Calculated properties

RPBE//r²SCAN+rVV10 gives the etch step Br2(g) → Br (on 1 O) + Br (on 1 Zr) (Br2 breaking its Br-Br bond) on bare monoclinic ZrO2(-111) slab (1.33 nm² surface cell) (remark: not checked against measurements; a lower path may exist) an E_a (from the adsorbed state) of 0.54 eV, a TS energy relative to isolated reactants of 0.52 eV and a reverse barrier of 0.11 eV. r²SCAN+rVV10 predicts that the reaction H* + H* → H2(g) (recombinative desorption) at facing atoms of two dimer rows (Ge-H and Ge-H) on Ge(001) surface with a 2×1 surface unit cell and H termination (2.56 nm² surface cell) (remark: this method missed its lab check on barriers) has a reaction barrier of 2.13 eV and an energy barrier of the reverse surface reaction, from adsorbed products of 0.49 eV. RPBE//r²SCAN+rVV10 gives the etch step (*O)3SiF + HF(g) → (*O)2SiF2 + *OH (HF breaking the Si-O back bond, with a neighbouring group of the surface as the proton's relay) on amorphous SiO2 surface with 1.4 free OH/nm² (reacting Si: initial d(Si-F) = 1.58 Å, d(Si-O) = 1.63, 1.63, 1.65 Å, 1.63 Å bond broken, 1.45 nm² supercell) (remark: r2SCAN+rVV10 missed its lab check on barriers; one patch of a glass that a learned potential made; one site of one small amorphous model; other bonds change too; the surface is metastable, as it has a lower form) an E_a (from the adsorbed state) of 1.94 eV, a TS energy relative to isolated reactants of 1.63 eV and a reverse barrier of 2.33 eV. RPBE//r²SCAN+rVV10 gives the etch step *GaCl + *N + HF(g) + H2O(g) → *GaCl-F + *N-H + H2O(g), where F is shared with Ga and Ga (HF splitting its H-F bond over GaCl and N, with H2O as the proton's relay) on GaN(0001), with three Cl for every four top Ga atoms (at a site where one N atom starts bonded to Ga at 1.93, Ga at 1.94, Ga at 1.95, Ga at 1.98 Å, 1.05 nm² cell) (remark: not checked against measurements; a higher saddle may lie on the way; other bonds change too; the polar slab has an unscreened field; the saddle covers only a later part of the step) an E_a from the adsorbed state of 2.06 eV, a transition state energy with respect to the separated reactants of 2.25 eV and a max_(i<j) (E_j − E_i) along the reaction path, including desorption of 2.25 eV. ωB97M-V//r²SCAN+rVV10 gives the ligand transfer F* + Hacac → acac* + HF, which hands acac to a top Li atom (originally bonded to 5 F) on (100)-oriented LiF surface (1.18 nm² surface cell) (remark: r2SCAN+rVV10 missed its lab check on barriers; a higher saddle may lie on the way; a lower path may exist; the barrier may be largely the molecule's release from another site; the saddle may be that of another motion) an E_a from the adsorbed state of 2.13 eV and a transition state energy with respect to the separated reactants of 1.49 eV. RPBE//r²SCAN+rVV10 predicts that the ligand transfer F* + Hacac → acac* + HF, which hands acac to a top Si atom (originally bonded to 3 N and 1 F) on β-Si3N4(0001) with 6.0 F and 6.0 NH per nm² (1.50 nm² cell) (remark: r2SCAN+rVV10 missed its lab check on barriers) has an E_a from the adsorbed state of 2.40 eV, a transition state energy with respect to the separated reactants of 2.59 eV, a transition-state energy relative to the adsorbed products of 1.17 eV and a max_(i<j) (E_j − E_i) along the reaction path, including desorption of 2.59 eV. RPBE//r²SCAN+rVV10 predicts that the reaction H2S(g) → SH* + H* (dissociative adsorption; SH goes to the In atom and H to the P atom) at two bonded surface atoms (bare In and bare P) on clean InP(111)A-2×2 (1.80 nm² cell) (remark: r2SCAN+rVV10 missed its lab check on barriers) has an E_a from the adsorbed state of 0.48 eV, an E_TS relative to separated reactants of 0.43 eV and a reverse barrier of 1.03 eV. HSE06-D3(BJ)//r²SCAN+rVV10 with a ωB97M-V cluster correction predicts that the reaction I* + H* → HI(g) (recombinative desorption) at two bonded surface atoms (Ge-I and Sn-H) on otherwise hydrogen-covered germanium (110) surface (1.36 nm² surface cell) (remark: r2SCAN+rVV10 missed its lab check on barriers) has a reaction barrier of 1.85 eV, an energy barrier of the reverse surface reaction, from adsorbed products of 0.22 eV and a ΔE‡_overall, largest rise from any state to a subsequent one, desorption step included of 2.12 eV. rev-vdW-DF2//r²SCAN+rVV10 gives the reaction SiHCl3(g) → SiHCl2* + Cl* (dissociative adsorption; SiHCl2 goes to the Ge atom and Cl to the Ga atom) at the two atoms of one dimer (bare Ge and bare Ga) on otherwise H-covered Ge(001) with a (2×1) reconstruction (2.56 nm² surface cell) (remark: r2SCAN+rVV10 missed its lab check on barriers) an E_a from the adsorbed state of 0.56 eV, an E_TS relative to separated reactants of 0.15 eV, a reverse barrier of 1.42 eV and an effective energy barrier (largest climb from any state to any later state on the path) of 0.56 eV. ωB97M-V//r²SCAN+rVV10 predicts that the reaction OH* + phenol → OPh* + H2O (surface group's replacement) on hydroxylated hexagonal La2O3(0001) surface with 10.0 OH/nm² (1.20 nm² surface cell) (remark: not checked against measurements; a barrierless path may exist; a higher saddle may lie on the way; the product isn't quite the equation's; the saddle covers only a later part of the step) has an E_act, greatest rise from an energy minimum to a first-order saddle point of 0.06 eV, an E_TS relative to separated reactants of -1.01 eV and a ΔE‡_overall, largest rise from any state to a subsequent one, desorption step included of 0.57 eV. HSE06-D3(BJ)//r²SCAN+rVV10 predicts that the reaction NH2(g) + H* → NH3(g) (abstraction by a radical) at a surface C atom on H-covered diamond(001)-2×1 (1.01 nm² surface cell) (remark: r2SCAN+rVV10 missed its lab check on barriers) has an E_a from the adsorbed state of 0.24 eV, an E_TS relative to separated reactants of 0.10 eV, an energy barrier of the reverse surface reaction, from adsorbed products of 0.55 eV and a ΔE‡_overall, largest rise from any state to a subsequent one, desorption step included of 0.24 eV. HSE06-D3(BJ)//r²SCAN+rVV10 with a ωB97M-V cluster correction gives the etch step OH(g) → OH (on the site's own Si and its neighbour Si), with the surface's Si-Si parted (the first reaction of OH• near the Si-Si back bond of (*Si)(*SiH)2Si(OH)) on Si(110) with every top Si atom bearing a single H (1.25 nm² surface cell) (remark: r2SCAN+rVV10 missed its lab check on barriers; a barrierless path may exist; a lower path may exist; another bond may react more easily; semilocal DFT tends to lower or remove radicals' barriers) an energy barrier from the start of the reaction path of 0.14 eV, a transition state energy with respect to the separated reactants of -1.83 eV and a reverse barrier of 0.16 eV. rev-vdW-DF2//r²SCAN+rVV10 gives the reaction OH* + N2H4 → NHNH2* + H2O (surface group's replacement) on hydroxylated anatase TiO2(001) with 4.7 terminal OH/nm² (1.28 nm² surface cell) (remark: not checked against measurements; a barrierless path may exist) an E_a from the adsorbed state of 0.74 eV, an E_TS relative to separated reactants of -0.13 eV, an energy barrier of the reverse surface reaction, from adsorbed products of 0.03 eV and a ΔE‡_overall, largest rise from any state to a subsequent one, desorption step included of 1.22 eV. r²SCAN on r²SCAN+rVV10 geometries predicts that the reaction Si-N + CH3OH → Si-OCH3 + H-N of one molecule with one Si-N bond in amorphous Si2N2O (at one 1.75 Å bond picked as typical, with the attacked Si bonded to 1 O and 3 N, and the leaving N to 3 Si at angles of 87° and 134° to the bond) (remark: barely checked against measurements; a learned potential made the glass; other bonds change too; probably about 0.2 eV too low, to judge by coupled cluster on molecules; includes the molecule's move from another atom, where it may react more easily; the attacked bond doesn't fully break) has an activation energy relative to the molecule's lowest-energy state next to the bond of 3.52 eV. RPBE//r²SCAN+rVV10 predicts that the reaction CH3* + H* → CH4(g) (recombinative desorption) at two bonded surface atoms (In-CH3 and N-H) on otherwise bare InN(11-20) (1.40 nm² surface cell) (remark: r2SCAN+rVV10 missed its lab check on barriers; a higher saddle may lie on the way; the saddle covers only a later part of the step; the surface rearranged as it relaxed) has a reaction barrier of 1.67 eV. rev-vdW-DF2//r²SCAN+rVV10 predicts that the ligand transfer O* + PF5 → O-PF4* + F*, which hands F to a top Zn atom (originally bonded to 3 O) on bare wurtzite ZnO(10-10) (1.34 nm² cell) (remark: not checked against measurements) has an E_a from the adsorbed state of 0.38 eV, a transition state energy with respect to the separated reactants of -1.21 eV and a reverse barrier of 0.35 eV.